Simulation summary

With GGA-PBEsol, we obtain for substitutional P on the Te site (P_Te) in pyrite-type rhodium ditelluride (1 in every 16 substituted) a substitution energy of 0.05 eV.

Calculations on substitutional C on the Ge site (C_Ge) (next to 1 Si and 3 Sn) in trigonal ordered Si0.5Ge0.25Sn0.25 (space group P3m1) (1 in every 8 substituted) with DFT-LDA yield a substitution energy of 1.54 eV.

With PET-OMAD-S (machine-learned potential), we obtain for S substituting for As (site 2 of 4) in GaAl5As6 (space group Pmm2) (1 in 12) a substitution energy of -0.51 eV.

Calculations on substitutional Zr on the Ta site (Zr_Ta) in tetragonal TiTaC2 (space group P4/mmm) (1 in every 8 substituted) with r²SCAN yield a substitution energy of -0.15 eV.

With r²SCAN, we obtain for substitutional Nb on the Mo site (Nb_Mo) in tetragonal sodium molybdate (Na2MoO4) (space group I4_1/amd) (1 in every 4 substituted) a substitution energy of 0.91 eV.

Calculations on substitutional Sb on the Ge site (Sb_Ge) (site 1 of 3) in monoclinic ordered Ge0.3Si0.7 (space group Cm) (1 in every 9 substituted) with GGA-PBE yield a substitution energy of 0.93 eV.

With PET-MAD-S 1.6 (machine-learned potential), we obtain for substitutional Si on the Al site (Si_Al) in cubic Laves phase yttrium dialuminide (1 in every 16 substituted) a substitution energy of 0.16 eV.

Calculations on substitutional Br on the S site (Br_S) in wurtzite cadmium sulphide (space group P6_3mc) (1 in every 24 substituted) with DFT-LDA (remark: doubtful: it includes the strain energy of another functional's geometry) yield a substitution energy of 0.53 eV.

With GGA-PBE, we obtain for substitutional Zn on the In site (Zn_In) (next to 9 In and 3 Sn) in trigonal Ag3In3Sn2 (space group P3m1) (1 in every 12 substituted) (remark: doubtful: it includes the strain energy of another functional's geometry) a substitution energy of 0.35 eV.

Calculations on substitutional S on the Ge site (S_Ge) (next to 1 Ge and 3 Sn) in trigonal SnSi2Ge3 (space group P3m1) (1 in every 12 substituted) with r²SCAN (remark: doubtful: it includes the strain energy of another functional's geometry) yield a substitution energy of 0.55 eV.

With PET-OMAD-S (machine-learned potential), we obtain for substitutional In on the Zn site (In_Zn) in monoclinic Zn2Al5 (space group C2/m) (in-plane biaxial strain of +1.5%, (001) orientation (pseudocubic {311}), 1-in-10 substitution) a substitution energy of 0.31 eV.

Calculations on substitutional Cl on the S site (Cl_S) in hexagonal VSSe (space group P6_3mc) (1 in every 8 substituted) with DFT-LDA (remark: doubtful: it includes the strain energy of another functional's geometry) yield a substitution energy of -0.39 eV.

With SevenNet-l3i5 (machine-learned potential), we obtain for substitutional O on the N site (O_N) in rhombohedral Ti4C3N (space group R-3m) (1 in every 4 substituted) a substitution energy of -2.09 eV.

Calculations on substitutional Mn on the Al site (Mn_Al) (site 2 of 2) in trigonal InGa3Al2N6 (space group P3m1) (1 in every 6 substituted) with GGA-PBE (remark: doubtful: it includes the strain energy of another functional's geometry) yield a substitution energy of 2.95 eV.

With r²SCAN, we obtain for substitutional C on the N site (C_N) in anti-NiAs-type niobium nitride (1 in every 18 substituted) (remark: doubtful: it includes the strain energy of another functional's geometry) a substitution energy of 1.31 eV.

With r²SCAN, we obtain for Mg substituting for Ga in GaSb (space group P3m1) (1 in 18) (remark: doubtful) a substitution energy of 0.07 eV.

With SevenNet-l3i5+D3(BJ) (machine-learned potential), we obtain for substitutional N on the O site (N_O) in N-phase sodium niobate (1 in every 18 substituted) a substitution energy of 4.89 eV.

Calculations on substitutional Ga on the Si site (Ga_Si) (site 3 of 3) in trigonal ZrSiC2 (space group P3m1) (1 in every 9 substituted) with GGA-PBE yield a substitution energy of 1.78 eV.

Calculations on substitutional Ga on the Si site (Ga_Si) in tetragonal tungsten disilicide (1 in every 18 substituted) with MACE-MPA-0 (machine-learned potential) yield a substitution energy of 0.90 eV.

With revPBE+D3(BJ), we obtain for substitutional Ga on the Si site (Ga_Si) (site 3 of 4) in monoclinic ordered Sn0.1Si0.4Ge0.5 (space group Cm) (1 in every 12 substituted) (remark: doubtful: it includes the strain energy of another functional's geometry) a substitution energy of 0.11 eV.

Calculations on substitutional Sb on the Si site (Sb_Si) in 3C-silicon carbide (space group F-43m) (1 in every 27 substituted) with GGA-PBE (remark: doubtful: it includes the strain energy of another functional's geometry) yield a substitution energy of 3.91 eV.

With PET-OMat-S (machine-learned potential), we obtain for Sb substituting for Te (site 2 of 2) in Cd2Zn3S3Te2 (space group R3m) (1 in 8) a substitution energy of 1.40 eV.

Calculations on substitutional W on the Nb site (W_Nb) in rhombohedral ordered Ta0.5Nb0.5C (space group R-3m) (1 in every 7 substituted) with r²SCAN+rVV10 (remark: doubtful: it includes the strain energy of another functional's geometry) yield a substitution energy of 1.74 eV.

Calculations on Zr substituting for Ti (site 2 of 2) in Ti2IrPtSi4 (space group Pm) (1 in 8) with PET-MAD-S 1.6 (machine-learned potential) yield a substitution energy of -0.02 eV.

Calculations on Pb substituting for Li in LiCl (space group R-3m) (under +1% of biaxial strain in the (111) plane, 1 in 16) with WC (remark: doubtful: it includes the strain energy of another functional's geometry) yield a substitution energy of 5.27 eV.

With SevenNet-0 (machine-learned potential), we obtain for substitutional In on the Al site (In_Al) (next to 8 Al, 2 Ti and 2 W) in monoclinic TiWAl6 (space group C2/m) (1 in every 18 substituted) a substitution energy of 1.08 eV.

With GGA-PBEsol, we obtain for substitutional Au (Au_Mg) in cubic magnesium (Mg) (space group Fm-3m) (1 in every 27 substituted) a substitution energy of -1.03 eV.

Calculations on substitutional Ga on the Si site (Ga_Si) in ε-cobalt monosilicide (1 in every 16 substituted) with GGA-PBEsol (remark: doubtful) yield a substitution energy of 0.91 eV.

With PET-OMat-S+D3(BJ) (machine-learned potential), we obtain for substitutional Ga on the Zn site (Ga_Zn) (site 2 of 4) in monoclinic MgZn2O3 (space group Cm) (1 in every 12 substituted) a substitution energy of -0.29 eV.

With PET-OMat-S (machine-learned potential), we obtain for substitutional Al on the Si site (Al_Si) (site 1 of 2) in 6R-calcium disilicide (space group R-3m) (1 in every 16 substituted) a substitution energy of 0.28 eV.

Calculations on substitutional Pt on the Au site (Pt_Au) in cubic AuLi3 (space group Fm-3m) (1 in every 8 substituted) with SevenNet-l3i5 (machine-learned potential) yield a substitution energy of -0.07 eV.

Calculations on substitutional Hg on the In site (Hg_In) (site 3 of 3) in rhombohedral ordered In1.5Ga0.5S3 (space group R3) (1 in every 9 substituted) with TPSS (remark: doubtful: it includes the strain energy of another functional's geometry) yield a substitution energy of 2.41 eV.